Simulation summary

monoclinic ScBiS$_2$ (C2/c, #15) by PET-OMat-S (machine-learned potential) -> bulk modulus 60 GPa
triclinic Co$_4$Se$_4$BrCl$_3$ (P1, #1) by r2SCAN+rVV10 -> bulk modulus 39 GPa
LaZnPS (R-3m) by MACE-MPA-0 (machine-learned potential) -> bulk modulus 65 GPa
orthorhombic ordered Sc$_3$Te$_{0.5}$Se$_{0.5}$ (Amm2, #38) by hybrid DFT (HSE06) -> bulk modulus 72 GPa
tetragonal Ba$_2$Ag$_6$As$_5$ (I4/mmm, #139) by SevenNet-l3i5 (machine-learned potential) -> bulk modulus 60 GPa
tetragonal Co$_2$Cu$_2$Al (I4/mmm, #139) by EAM (force field) -> bulk modulus 94 GPa
Ca2W2N5 (C2/m) by PET-MAD-S 1.6 (machine-learned potential) -> bulk modulus 129 GPa
rhombohedral V$_6$Mo (R$\bar{3}$, #148) by DFT-PBEsol -> bulk modulus 210 GPa
rhombohedral SrGe$_2$P$_2$ (R$\bar{3}$m, #166) by rVV10 -> bulk modulus 46 GPa
antiperovskite Fe$_3$NiN by DFT-PBEsol -> bulk modulus 153 GPa
orthorhombic Ca$_2$PdCuAl$_4$ (Amm2, #38) by DFT-PBEsol -> bulk modulus 63 GPa
monoclinic VMo$_3$B$_4$ (Pm, #6) by SevenNet-0 (machine-learned potential) -> bulk modulus 295 GPa
Zr4TiSn3O16 (Pmm2) by rigid-ion Morse (force field) -> bulk modulus 240 GPa
hexagonal NbMoCuAl$_3$ (P6$_3$mc, #186) by PET-OMat-S (machine-learned potential) -> bulk modulus 147 GPa
tetragonal Pd$_3$PtZn$_2$ (P4/mmm, #123) by DFT (r2SCAN) -> bulk modulus 182 GPa
monoclinic Pd$_2$PtB$_2$ (C2, #5) by DFT (r2SCAN) -> bulk modulus 208 GPa
monoclinic Mg$_2$MoWN$_4$ (C2/m, #12) by SevenNet-0 (machine-learned potential) -> bulk modulus 262 GPa
trigonal YAgS$_2$ (P3m1, #156) by DFT (r2SCAN) -> bulk modulus 66 GPa
tetragonal Ag$_2$MnSiS$_4$ (I$\bar{4}$2m, #121) by SevenNet-0 (machine-learned potential) -> bulk modulus 50 GPa
tetragonal Ni$_2$InSnBi$_2$ (P4$_2$/mcm, #132) by DFT-PBEsol -> bulk modulus 85 GPa
CoNi4 (I4/m) by MEAM (force field) -> bulk modulus 194 GPa
orthorhombic MoCoNi$_2$ (Cmcm, #63) by DFT-PBEsol -> bulk modulus 269 GPa
tetragonal NbRuRhAl (P4mm, #99) by PET-OMat-S (machine-learned potential) -> bulk modulus 206 GPa
tetragonal Ag$_2$GaBO$_4$ (I$\bar{4}$, #82) by MACE-MPA-0 (machine-learned potential) -> bulk modulus 125 GPa